Computed values

crystal  space group  system  functional  remark  result
wurtzite GaN  P63mc  P on N's site next to interstitial Li, charge +1, atom: Li with 3 N at 1.98 to 1.99 Å, 6 Ga at 2.34 to 2.45 Å and 1 P at 2.54 Å, part of the defect  r2SCAN ΔSCF  such values missed their lab check, which had only other elements  Li 1s core-level shift with respect to Li_Ga in the -2 charge state 3.85 eV; initial-state Li 1s binding-energy shift with respect to the Li_Ga defect with charge -2 4.34 eV; final-state contribution to the Li 1s core-level shift relative to Li on the Ga site in charge state -2 -0.49 eV
B4 ZnO  -  lithium–copper complex (Liᵢ–Cu(Zn)), charge 0, atom: Li with 4 O at 1.86 to 2.17 Å, 1 Cu at 2.20 Å and 3 Zn at 2.44 to 2.61 Å, part of the defect  PBEsol ΔSCF on r2SCAN geometries  such values missed their lab check, which had only other elements  Li 1s core-level shift with respect to Li_Zn in the -1 charge state 0.82 eV
β-Ga₂O₃  -  tin–lithium complex (Sn(Ga)–Li(Ga)), charge -1, on the Ga site with 6 O at 1.94 to 2.07 Å, atom: Li with 6 O at 1.98 to 2.32 Å, part of the defect  HSE06 ΔSCF on r2SCAN geometries  such values missed their lab check, which had only other elements  Li 1s core-level shift with respect to Li_Ga in the -2 charge state 0.43 eV
periclase (MgO)  -  titanium–lithium complex (Ti(Mg)–Li(Mg)), charge +1, atom: Li with 6 O at 2.06 to 2.25 Å, part of the defect  r2SCAN ΔSCF  such values missed their lab check, which had only other elements  Li 1s core-level shift with respect to Li_Mg in the -1 charge state 0.85 eV; initial-state Li 1s binding-energy shift with respect to the Li_Mg defect with charge -1 0.87 eV; final-state contribution to the Li 1s core-level shift relative to Li on the Mg site in charge state -1 -0.02 eV